{"compound": "AuBi₂", "space_group": "No. 225", "method": "DFT (PBEsol)", "computed band gap [eV]": 0.00}
{"compound": "HfO₈TiV₂", "space_group": "No. 3", "method": "DFT (PBE)", "lattice constant a [Å]": 5.430, "lattice constant b [Å]": 5.442, "unit-cell parameter c [Å]": 5.566, "calculated density [g/cc]": 5.273, "mean distance to the closest neighbouring atom [Å]": 1.933, "angle between the a and c axes of the conventional cell [°]": 119.1}
{"compound": "CoFe", "space_group": "C2/m", "method": "DFT (PBE)", "remark": "doubtful: it includes the strain energy of another functional's geometry", "enthalpy of formation [eV/atom]": 0.17}
{"compound": "BaO₆SrZr₂", "space_group": "No. 123", "system": "under biaxial strain of +3% in the (001) plane", "method": "TPSS", "remark": "doubtful", "hole effective mass (harmonic mean over directions) [m_0]": 1.318}
{"compound": "C₄CrTi₂Zr", "space_group": "No. 12", "method": "DFT-LDA", "remark": "doubtful: it includes the strain energy of another functional's geometry", "enthalpy of formation [eV/atom]": -0.57}
{"compound": "ordered Si₀.₅Ge₀.₅O₂", "space_group": "No. 109", "system": "-2% axial strain in the [001] direction", "method": "rigid-ion Morse (force field)", "minimum optical phonon frequency ω_min at the Γ point (imaginary modes negative) [1/cm]": 151.3}
{"compound": "AsFeSb", "space_group": "No. 31", "system": "under biaxial strain of -0.5% in the (001) plane", "method": "PET-OMAD-S (machine-learned potential)", "remark": "without LO-TO splitting", "top zone-centre optical mode [1/cm]": 314}
{"compound": "CeBiSe2Cl2", "space_group": "P4mm", "method": "PBE+D3(BJ)", "computed band gap [eV]": 0.00}
{"compound": "TaVO5", "space_group": "P2/m", "method": "hybrid DFT (HSE06)", "computed direct gap Eg,dir [eV]": 2.198}
{"compound": "rock-salt LaS", "space_group": "No. 225", "method": "DFT (PBEsol)", "DOS within ~0.2 eV of EF [states/eV per atom]": 0.539, "Fermi-surface average of vF [10⁵ m/s]": 7.332, "temperature of fusion (T_fus) [K]": 2658, "experiment": "melting point 2327 °C (NaCl type)"}
{"compound": "Ag₄AsF", "space_group": "No. 166", "method": "PET-MAD-S 1.6 (machine-learned potential)", "minimum optical phonon frequency ω_min at the Γ point (imaginary modes negative) [1/cm]": -29.94}
{"compound": "Li2Cr3NbO8", "space_group": "R-3m", "system": "on the lattice of Li2Ti3NbO8", "method": "DFT (PBE)", "maximum site-projected spin moment [μ_B]": 2.813}
{"compound": "HfSSe", "system": "isolated sheet", "method": "SevenNet-0 (machine-learned potential)", "minimum optical phonon frequency ω_min at the Γ point (imaginary modes negative) [1/cm]": 51.76}
{"compound": "anti-Ruddlesden-Popper Sr4P2O", "space_group": "I4/mmm", "method": "DFT (PBE)", "electron effective mass m* [m_0]": 0.29}
{"compound": "BaH₂Te₂Ti", "space_group": "No. 25", "method": "DFT (PBE)", "remark": "without LO-TO splitting", "top zone-centre optical mode [1/cm]": 1290}
{"compound": "Ge₅Si", "space_group": "No. 119", "method": "GFN1-xTB (tight binding)", "minimum optical phonon frequency ω_min at the Γ point (imaginary modes negative) [1/cm]": 60.66}